First-principles data

gaseous AgMe, name: methylsilver / ωB97X-D3(BJ) / Ag-C distance: 2.091 Å